Computed values

Q: What does PBEsol give for a neutral Ga vacancy in In2GaAlN4 (Pm) (32-atom cell)?
A: The net spin moment of the cell is 3 μB and the largest spin moment on one atom is 0.718 μB.

Task: estimate the LDA result for the neutral Va_O defect (site 4 of 6) in Ba2SrTi3O9 (P4mm) (supercell size: 30 atoms).
Answer: net spin moment of the cell 0.002 μB and largest spin moment on one atom 0.001 μB

Q: What does PBE give for the P_Se defect (site 2 of 3) in Hf2ZrSe6 (P-3m1) (with 4.17% phosphorus) (remark: doubtful)?
A: The net spin moment of the cell is 0.000 μB and the largest spin moment on one atom is 0.000 μB.

Task: estimate the PBE result for the neutral Va_Si defect in β-Si3N4 (supercell size: 28 atoms) (remark: doubtful: the moment doesn't fit the electron count, so bands are partly filled on this k-mesh).
Answer: net spin moment of the cell 3.88 μB and largest spin moment on one atom 0.650 μB

Q: What does PBE give for Al substituting for Sn (site 1 of 4) in GeSn2N4 (Pm) (25% Al) (remark: doubtful: the moment doesn't fit the electron count, so bands are partly filled on this k-mesh)?
A: The net spin moment of the cell is 0.683 μB and the largest spin moment on one atom is 0.110 μB.

Q: What does PBE give for the neutral Cu_i defect in ordered Ge2.5Si0.5N4 (I-4) (supercell size: 28 atoms) (remark: doubtful: the moment doesn't fit the electron count, so bands are partly filled on this k-mesh)?
A: The net spin moment of the cell is 0.798 μB and the largest spin moment on one atom is 0.099 μB.

Task: estimate the optB86b-vdW result for the S_F defect in α-quartz-type BeF2 (1 in every 18 substituted).
Answer: net spin moment of the cell 1 μB and largest spin moment on one atom 0.535 μB

Task: estimate the LDA result for a neutral Zn vacancy in spinel ZnGa2O4 (Fd-3m) (28-atom cell).
Answer: net spin moment of the cell 2 μB and largest spin moment on one atom 0.408 μB